Calculated properties

NbCuO3 (space group #12), +1% uniaxial strain along [001] by DFT (PBEsol) -> calculated E_gap 1.12 eV [measured: unstrained NbCuO3 (C2/m): band gap = 2.0 eV (approximate value)]
MnAl (space group Pm-3m), -0.75% uniaxial strain along [111] by WC -> calculated E_gap 0.00 eV
C8H7NO2 (space group P21) by HSE06+D3(BJ) -> calculated E_gap 3.42 eV
SnAuScS3 (space group #63), on the lattice of YAuSnS3 by DFT (PBEsol) -> calculated E_gap 0.59 eV
GaCu2Ca (space group #166), on the lattice of CaCu2Al by r²SCAN+D4 -> calculated E_gap 0.00 eV
RhGe2 (space group #225) by r2SCAN meta-GGA -> calculated E_gap 0.00 eV
ZrSi3C2Ge2 (space group P-4m2) by mTASK -> calculated E_gap 0.00 eV
Ru3Ge (space group Fm-3m), on the lattice of Fe3Ge by LDA (VWN) -> calculated E_gap 0.00 eV
chalcopyrite InAgS2 (space group #122), +1.5% biaxial strain in the (001) plane by r2SCAN meta-GGA -> calculated E_gap 0.80 eV [measured: unstrained InAgS2 (chalcopyrite, I-42d): band gap = 1.9 eV (direct, at unspecified low temperature, electroreflectance)]
CaBa2SeO6 (space group #225) by WC -> calculated E_gap 2.36 eV
ZnMgSrSi2 (space group #129) by SCAN+rVV10 -> calculated E_gap 0.00 eV
Ga2CuSc6 (space group #189) by r2SCAN meta-GGA -> calculated E_gap 0.00 eV
Cr2Nb2TaN5 (space group #44) by HISS -> calculated E_gap 0.00 eV
Cu2Au8Mn (space group #12), -1.5% biaxial strain in the (100) plane by HSE06 hybrid DFT -> calculated E_gap 0.00 eV
SnNiCu2 (space group #160) by HSE06 hybrid DFT -> calculated E_gap 0.00 eV
PtTaS4 (space group #10), at 0.5 GPa by v2-sregTM -> calculated E_gap 0.00 eV
Zn5Cd3S4Se4 (space group #156) by LDA (VWN) -> calculated E_gap 0.51 eV
SrHSeBr (space group #186) by N12 -> calculated E_gap 3.23 eV
W2Si3Ge (space group Amm2), -2.4% uniaxial strain along [100] by LAK -> calculated E_gap 0.00 eV
C28H30O2S2 (space group #2), at 3 GPa by rVV10 (remark: doubtful: the cell isn't fully relaxed) -> calculated E_gap 0.40 eV
IrCaNaH6 (space group #129) by DD-RSH-CAM -> calculated E_gap 5.88 eV
HfTaV2O6 (space group R3), at 5 GPa by r2SCAN meta-GGA -> calculated E_gap 0.00 eV
Tl2HgSnS4 (space group C2), on the lattice of Cs2HgSnS4 by M08-HX -> calculated E_gap 4.62 eV
Na2MnSnSe4 (space group I-4) by TASK -> calculated E_gap 2.12 eV
Na2MnF6 (space group P-31m), spins ferromagnetic by HSE06 hybrid DFT -> calculated E_gap 5.39 eV
ZrSrN2 (space group #122), at 6 GPa by HSE06 hybrid DFT -> calculated E_gap 3.31 eV
Mg3ZnSe3Te (space group Pm) by GW (G₀W₀@PBEsol) -> calculated E_gap 3.06 eV
Pd5MnP (space group #123), on the lattice of MnNi5P by r2SCAN meta-GGA -> calculated E_gap 0.00 eV
β1-Cu3Al (space group Fm-3m), +0.75% biaxial strain in the (110) plane by r2SCAN meta-GGA -> calculated E_gap 0.00 eV
Pd2EuSrAs2 (space group #44) by HSE06 hybrid DFT -> calculated E_gap 0.00 eV
O3-NaCoO2 (space group R-3m), +1% uniaxial strain along [1-100] by WC -> calculated E_gap 0.71 eV
Zr2HfSe6 (space group #163), +2% biaxial strain in the (0001) plane by DFT-LDA -> calculated E_gap 0.33 eV